DFT (PBE) run on Ge₂SiN₄ (Pm) finished: length of lattice vector a = 7.963 angstrom, lattice constant b = 3.050 angstrom, lattice parameter c = 7.972 angstrom
DFT (r2SCAN) run on Sn₃SSe₅, neutral selenium vacancy (site 2 of 5) in a sheet, supercell size: 27 atoms finished: calculated widest gap in the density of states around EF = 1.028 eV, calculated HOMO-LUMO gap = 0.161 eV
PET-OMat-S+D3(BJ) (machine-learned potential) run on Bi₂Sb₂SeTe₅ (Pm), 2D sheet, 3 monolayers finished: cleavage energy = 0.4 J/m^2
PET-OMAD-S (machine-learned potential) run on lautite (CuAsS) (Pnma), (100) surface, 5.7 Å film finished: surface energy σ = 0.4 J/m^2
DFT (PBEsol) run on W2MoSi6 (C2/m), (100) surface, 15.7 Å film finished: density of states within about 0.2 eV of the Fermi energy = 0.340 states/eV per atom
DFT (PBEsol) run on LiAuSn2 (P-3m1), (10-10) surface, 3.8 Å film finished: workfunction = 4.3 eV
DFT (PBE) run on ordered NbS₁.₅Se₀.₅ (P3m1), neutral selenium vacancy (site 2 of 2), supercell size: 36 atoms (remark: doubtful) finished: density of states within about 0.4 eV of the Fermi energy = 0.635 states/eV per atom
DFT (PBEsol) run on monoclinic hafnium oxide, copper dopant on a hafnium site, 12.5% Cu substitution finished: length of lattice vector a = 5.089 angstrom, lattice constant b = 5.122 angstrom, lattice parameter c = 5.276 angstrom, average nearest-neighbor distance at the 7-coordinate dopant site = 2.133 angstrom, volumetric strain based on volume per atom = -0.926 %